First-principles data

r2SCAN+rVV10 gives C12H16ClN [P21] a ΔH_f of -0.07 eV/atom.